Calculated properties

Calculations on AlRhSr2 (R3m, no. 160) with DFT-PBEsol yield an incompressibility of 27 GPa.

Calculations on MoO3 (P63) (+2.4% biaxial strain in the (10-10) plane, other dimensions held) with PET-OMat-S (machine-learned potential) yield an E(ε) − E(0) of 7.682 meV/atom and an avg. in-plane stress (+ = tension) of 3.716 GPa.

Calculations on ZnCd3Te4 (P3m1, no. 156) with HISS yield a calculated band-gap energy of 1.95 eV.

As measured, Pd (fcc, Fm-3m) has a bulk modulus of 184 GPa. With PET-OMAD-S (machine-learned potential), we obtain for hcp palladium an incompressibility of 196 GPa.

Calculations on In2S2Te (I41md) with DFT-r2SCAN yield a m_h* (harmonic average over directions) of 2.206 m_0, a shear modulus (VRH average) of 12.48 GPa, a Young's modulus (Voigt–Reuss–Hill average) of 30.62 GPa, a c11 of 39.14 GPa and a c12 of 7.75 GPa.

With r2SCAN+D3(BJ), we obtain for PdPt5 (Cmmm, no. 65) (shear strain of +1.5% between the [001] and [100] directions) a mean density of states in a window of roughly ±0.2 eV centred on E_F of 1.672 states/eV per atom, an E(ε) − E(0) of 0.754 meV/atom and a τ of 1.125 GPa.

Calculations on SnFeMnV (F-43m, no. 216) (at the lattice parameters of TaMnFeSn) with optPBE-vdW (remark: doubtful) yield a magnetic moment per atom of 0.67 Bohr magnetons per atom.

When InSe (rhombohedral, R3m) at ambient pressure is measured, the smallest direct gap is 1.35 eV. With mTASK, we obtain for gamma-InSe (R3m) (at 1.5 GPa) a calculated direct band gap of 1.575 eV.

Calculations on In4P3Sb (I-42m) with DFT-PBEsol yield a lowest optical-branch frequency at the BZ center (negative for an imaginary mode) of 53.29 cm^-1, an average lattice thermal conductivity at 300 K of 15.70 W/(m·K), an in-plane (⊥ c) lattice thermal conductivity at 300 K of 16.20 W/(m·K), a lattice thermal conductivity in the c direction at 300 K of 14.71 W/(m·K) and a mean κ_lat of the monoisotopic crystal at T = 300 K of 15.78 W/(m·K).

With r2SCAN+rVV10, we obtain for NiCoF2Br2 (Pm, no. 6) a magnetic moment per atom of 0.83 Bohr magnetons per atom.

Calculations on Ca2RuGa3 (R-3m) with DFT-PBEsol yield a ρ_calc of 5.843 g/cm³, a nearest-neighbor distance averaged over all atoms of 2.798 Å, an a-axis length of 5.470 Å, a lattice constant c of 12.85 Å and an average distance from the Ca site to its 16 nearest neighbors of 3.199 Å.

Calculations on InMnSn (P4/nmm) with rev-vdW-DF2 yield a mean density of states in a window of roughly ±0.4 eV centred on E_F of 0.647 states/eV per atom, a spin polarization near E_F of -32.59 % and a maximum atom-resolved spin moment of 3.259 μB.

Calculations on SnIn7Ni4 (P-43m, no. 215) with DFT-HSE06 yield a calculated band-gap energy of 0.00 eV.

With DFT-PBEsol, we obtain for AgNiTi2 (Fm-3m, no. 225) an E_form of -0.03 eV/atom.

Calculations on Ta3Mn (P4/mmm) with PBEsol+DMFT yield a maximum long-time d-shell magnetic moment in the paramagnetic phase of 0.424 μB, a max. d-shell μ_inst of 2.025 μB and a quasiparticle mass enhancement factor m*/m_b of 1.215.

Calculations on AgHfSi (P-6m2, no. 187) with mBEEF yield a mean density of states in a window of roughly ±0.2 eV centred on E_F of 0.469 states/eV per atom and a mean Fermi speed of 3.155 10⁵ m/s.

With DFT-r2SCAN, we obtain for SnHfS2Te2 (P3m1, no. 156) (remark: doubtful: it includes the strain energy of another functional's geometry) an E_form of -0.72 eV/atom.

Calculations on Zn2Hg3MgS2Se4 (P1, no. 1) with GW (G0W0@r2SCAN) yield a calculated band-gap energy of 1.08 eV.

Calculations on Cu2GeSe2Te (Imm2, no. 44) with DFT (LDA) (remark: doubtful: it includes the strain energy of another functional's geometry) yield an E_form of -0.16 eV/atom.

With DFT-PBEsol, we obtain for AgHgInSe3 (Cm) (remark: without LO-TO splitting) a highest phonon wavenumber at q = 0 (without LO–TO splitting) of 212 cm^-1.

Calculations on Cu8Ir (I4/mmm, no. 139) (+0.75% uniaxial deformation along [110]) with PET-MAD-S 1.6 (machine-learned potential) yield a volume per atom of 11.9 A^3/atom.

Calculations on ZnPb3S4 (C2/m) with DFT-r2SCAN (remark: doubtful: it relaxed to a cell whose proportions differ from the given one's by over 8%) yield a volume per atom of 25.8 A^3/atom.

Calculations on WSiC2 (R3m, no. 160) with DFT-r2SCAN yield a volume per atom of 11.6 A^3/atom.

Calculations on Cs2AgGaF6 (Fm-3m) with DFT-r2SCAN yield a mean clamped-ion dielectric constant of 2.516, a direction-averaged n(0) of 1.586 and a n_e − n_o of 0.000.